{"compound": "Ge1 Mn2 Te4", "space_group": "Pnma", "method": "r2SCAN+rVV10", "partial DOS of Mn 3d states at E_F per eV and Mn atom": 0.067, "partial DOS of Ge 4s states at E_F per eV and Ge atom": 0.073, "partial DOS of Ge 4p states at E_F per eV and Ge atom": 0.011, "partial DOS of Te 5s states at E_F per eV and Te atom": 0.002, "partial DOS of Te 5p states at E_F per eV and Te atom": 0.12}
{"compound": "intermetallic ZrPtAl", "space_group": "P-62m", "method": "DFT (r2SCAN)", "remark": "metallic, and in good metals electrons carry most of the heat", "electron thermal conductivity k_e at 300 K (WF law) [W/(m·K)]": 12, "B/G": 3.06, "compressional wave velocity [km/s]": 4.93, "sound velocity v_T (shear mode) [km/s]": 2.35, "average speed of sound [km/s]": 2.65, "Debye characteristic temperature [K]": 302, "κ_L,min [W/(m·K)]": 0.79}
{"compound": "BaPdO3", "space_group": "P63cm", "method": "hybrid DFT (HSE06)", "calculated E_g^dir [eV]": 3.50, "calculated energy gap including spin-orbit interaction [eV]": 3.29}
{"compound": "iridium platinum antimonide (IrPt3Sb8)", "space_group": "R-3", "method": "DFT (r2SCAN)", "ρλ along the worst axis [×10⁻¹⁶ Ω m²]": 29.9}
{"compound": "magnesium vanadium oxide (Mg2VO3)", "space_group": "P-3m1", "method": "r2SCAN+U shifted to the HSE06 gap", "n_o(589 nm)": 1.98, "index of refraction along c at a wavelength of 589 nm": 1.88}
{"compound": "manganese iron germanide (MnFe14Ge)", "space_group": "Cmmm", "method": "DFT (r2SCAN)", "avg. Bader vol. (Mn) [Å³]": 11.3, "avg. Bader vol. (Fe) [Å³]": 11.7, "avg. Bader vol. (Ge) [Å³]": 14.9}
{"compound": "Ac2 As1 H2 I1", "space_group": "P-3m1", "method": "r2SCAN with spin–orbit coupling", "spin-splitting energy ΔE (VB) [meV]": 0.00, "valence-band spin-splitting strength α_v [eV Å]": 0.00, "spin-orbit-induced spin splitting in the conduction band [meV]": 0.00, "spin-splitting coefficient α_CB [eV Å]": 0.00}
{"compound": "Rb2Pa2UTe6", "space_group": "C2/m", "method": "r2SCAN+rVV10", "D(E_F) with spin-orbit interaction [per eV per atom]": 0.44}
{"compound": "Ca2Pt4Zn3Ga", "space_group": "P-4m2", "method": "DFT (r2SCAN)", "V/N [Å³ per atom]": 18.5}
{"compound": "intermetallic Ni2Pd3Pt", "space_group": "C2/m", "method": "DFT (r2SCAN)", "V/N [Å³ per atom]": 13.8}
{"compound": "calcium uranium hafnium nitride (Ca2UHfN4)", "space_group": "P2/m", "method": "DFT (r2SCAN)", "electronic DOS at the Fermi energy [per eV per atom]": 0.27}
{"compound": "titanium platinum tin silicide (Ti2Pt2SnSi)", "space_group": "Pm", "method": "DFT (r2SCAN)", "calculated electronic band gap [eV]": 1.00}
{"compound": "Ni2ZrGe", "space_group": "Cmcm", "method": "DFT (r2SCAN)", "electronic DOS at the Fermi energy [per eV per atom]": 0.62}
{"compound": "C8H11N3O4", "space_group": "P2_1", "method": "r2SCAN+rVV10", "energy offset between the first and second valence bands [eV]": 0.05}
{"compound": "Pt3AuSb8", "space_group": "R-3", "method": "DFT (r2SCAN)", "elastic stiffness constant C11 [GPa]": 173, "elastic stiffness constant C12 [GPa]": 65.4, "elastic stiffness constant C13 [GPa]": 76.1, "elastic stiffness constant C33 [GPa]": 169, "elastic stiffness constant C44 [GPa]": 66.8, "elastic stiffness constant C14 [GPa]": 15.9}
{"compound": "Ge1 K3 Pu3 S8", "space_group": "R-3m", "method": "r2SCAN+rVV10", "minimum germanium–sulfur bond distance d_min [Å]": 2.65, "minimum plutonium–sulfur bond distance d_min [Å]": 2.73, "minimum potassium–sulfur bond distance d_min [Å]": 3.14}